First-principles data

YAgMgF6 (P42nm), Y on Mg's site / hybrid DFT (HSE06) / charge-state transition level (+1/-1) referenced to the VBM 3.76 eV / charge-state transition level (+1/-1) under the CBM 1.17 eV